DFT results

With HSE06 (partly with r2SCAN force constants) + T-matrix and Boltzmann transport, we obtain for Al substituting for C (Al_C) in 4H-SiC (4H, Al displaced from the h C lattice site like an interstitial adjacent to a vacancy, +3 charge state, 2 unpaired electrons, no free-carrier scattering, defect density 1×10²⁰ /cm³) (remark: the same calculation in r2SCAN missed its lab check on dopants that give free carriers; the defect's scattering is probably a little low; leaves out scattering by the defect's spin or reorientation; from a small supercell, whose images affect the defect strongly) a mean phonon-defect scattering rate at 2 THz (force-constant perturbation only) of 1.0 ns⁻¹, a mean phonon-defect scattering rate at 3 THz (force-constant perturbation only) of 7.0 ns⁻¹, a mean phonon-defect scattering rate at 4 THz (force-constant perturbation only) of 41 ns⁻¹, a mean phonon-defect scattering rate at 6 THz (force-constant perturbation only) of 370 ns⁻¹, a mean phonon-defect scattering rate at 8 THz (force-constant perturbation only) of 190 ns⁻¹ and a mean phonon-defect scattering rate at 12 THz (force-constant perturbation only) of 180 ns⁻¹.

With r2SCAN + T-matrix and Boltzmann transport, we obtain for Fe substituting for Al (Fe_Al) in wurtzite AlN (defect charge +2, spin moment 3 μ_B, concentration 1·10²⁰ cm⁻³, neglecting scattering by free electrons and holes) (remark: this method missed its lab check on dopants that give free carriers; the defect's scattering is probably a little low; leaves out scattering by the defect's spin or reorientation; rough, as its electronic state depends on the k-points; the force constants are rough) a mean phonon-defect scattering rate at 2 THz (force-constant perturbation only) of 2.4 ns⁻¹, a mean phonon-defect scattering rate at 3 THz (force-constant perturbation only) of 15 ns⁻¹, a mean phonon-defect scattering rate at 4 THz (force-constant perturbation only) of 57 ns⁻¹, a mean phonon-defect scattering rate at 6 THz (force-constant perturbation only) of 90 ns⁻¹, a mean phonon-defect scattering rate at 8 THz (force-constant perturbation only) of 89 ns⁻¹ and a mean phonon-defect scattering rate at 12 THz (force-constant perturbation only) of 140 ns⁻¹.

Calculations on a Ti interstitial defect (Ti_i) in zinc-blende BAs (defect charge +1, spin moment 3 μ_B, concentration 1·10²⁰ cm⁻³, neglecting scattering by free electrons and holes) with r2SCAN + T-matrix and Boltzmann transport (remark: this method missed its lab check on dopants that give free carriers; leaves out scattering by the defect's spin or reorientation) yield a mean phonon-defect scattering rate at 1.5 THz (force-constant perturbation only) of 0.25 ns⁻¹, a mean phonon-defect scattering rate at 2 THz (force-constant perturbation only) of 0.86 ns⁻¹, a mean phonon-defect scattering rate at 3 THz (force-constant perturbation only) of 5.8 ns⁻¹, a mean phonon-defect scattering rate at 4 THz (force-constant perturbation only) of 44 ns⁻¹, a mean phonon-defect scattering rate at 6 THz (force-constant perturbation only) of 120 ns⁻¹ and a mean phonon-defect scattering rate at 8 THz (force-constant perturbation only) of 100 ns⁻¹.

Calculations on a Fe interstitial defect (Fe_i) in β-Ga2O3 (defect charge +3, spin moment 5 μ_B, concentration 1·10²⁰ cm⁻³, neglecting scattering by free electrons and holes) with r2SCAN + T-matrix and Boltzmann transport (remark: this method missed its lab check on dopants that give free carriers; the defect's scattering is probably a little low; leaves out scattering by the defect's spin or reorientation; the longest shear waves are probably too slow) yield a mean phonon-defect scattering rate at 1 THz (force-constant perturbation only) of 2.3 ns⁻¹.

With HSE06 (partly with r2SCAN force constants) + T-matrix and Boltzmann transport, we obtain for Cr substituting for Ga (Cr_Ga) in zinc-blende GaAs (defect conc. 1E20/cm³, zero charge, 3 unpaired e⁻) (remark: the same calculation in r2SCAN missed its lab check; leaves out scattering by the defect's spin or reorientation; rough, as its electronic state depends on the k-points; rough, as an atom is too loosely held to be harmonic) a mean phonon-defect scattering rate at 0.5 THz (force-constant perturbation only) of 130 ns⁻¹, a mean phonon-defect scattering rate at 1 THz (force-constant perturbation only) of 69 ns⁻¹, a mean phonon-defect scattering rate at 1.5 THz (force-constant perturbation only) of 40 ns⁻¹, a mean phonon-defect scattering rate at 2 THz (force-constant perturbation only) of 48 ns⁻¹, a mean phonon-defect scattering rate at 3 THz (force-constant perturbation only) of 44 ns⁻¹ and a mean phonon-defect scattering rate at 4 THz (force-constant perturbation only) of 7.9 ns⁻¹.

With HSE06 (partly with r2SCAN force constants) + T-matrix and Boltzmann transport, we obtain for Ir substituting for Zn (Ir_Zn) in ZnInGaO4 (R3m) (modeled as ordered, q = +3 defects at 1E20/cm³, no phonon scattering by electrons or holes) (remark: the same calculation in r2SCAN missed its lab check on dopants that give free carriers; the defect's scattering is probably a little low; the real, disordered material conducts heat much less well) a mean phonon-defect scattering rate at 0.5 THz (force-constant perturbation only) of 0.041 ns⁻¹, a mean phonon-defect scattering rate at 1 THz (force-constant perturbation only) of 0.95 ns⁻¹, a mean phonon-defect scattering rate at 1.5 THz (force-constant perturbation only) of 8.0 ns⁻¹, a mean phonon-defect scattering rate at 2 THz (force-constant perturbation only) of 52 ns⁻¹, a mean phonon-defect scattering rate at 3 THz (force-constant perturbation only) of 81 ns⁻¹ and a mean phonon-defect scattering rate at 4 THz (force-constant perturbation only) of 110 ns⁻¹.

With r2SCAN + T-matrix and Boltzmann transport, we obtain for substitutional Mn (Mn_Si) in diamond cubic Si (defect charge +1, spin moment 2 μ_B, concentration 1·10²⁰ cm⁻³, neglecting scattering by free electrons and holes) (remark: this method missed its lab check on dopants that give free carriers; leaves out scattering by the defect's spin or reorientation) a mean phonon-defect scattering rate at 1 THz (force-constant perturbation only) of 0.22 ns⁻¹, a mean phonon-defect scattering rate at 1.5 THz (force-constant perturbation only) of 1.2 ns⁻¹, a mean phonon-defect scattering rate at 2 THz (force-constant perturbation only) of 4.6 ns⁻¹, a mean phonon-defect scattering rate at 3 THz (force-constant perturbation only) of 96 ns⁻¹, a mean phonon-defect scattering rate at 4 THz (force-constant perturbation only) of 140 ns⁻¹ and a mean phonon-defect scattering rate at 6 THz (force-constant perturbation only) of 110 ns⁻¹.

With PBEsol (partly with r2SCAN force constants) + T-matrix and Boltzmann transport, we obtain for a P interstitial defect (P_i) in beta-Si3N4 (P6_3/m) (charge state +2, 1 unpaired electron, free-carrier scattering neglected, defect concentration 1 × 10²⁰ cm⁻³) (remark: the same calculation in r2SCAN missed its lab check on dopants that give free carriers; the defect's scattering is probably a little low; leaves out scattering by the defect's spin or reorientation; this method makes the pure crystal's conductivity far too high) a mean phonon-defect scattering rate at 2 THz (force-constant perturbation only) of 1.5 ns⁻¹, a mean phonon-defect scattering rate at 3 THz (force-constant perturbation only) of 17 ns⁻¹, a mean phonon-defect scattering rate at 4 THz (force-constant perturbation only) of 14 ns⁻¹, a mean phonon-defect scattering rate at 6 THz (force-constant perturbation only) of 56 ns⁻¹, a mean phonon-defect scattering rate at 8 THz (force-constant perturbation only) of 82 ns⁻¹ and a mean phonon-defect scattering rate at 12 THz (force-constant perturbation only) of 110 ns⁻¹.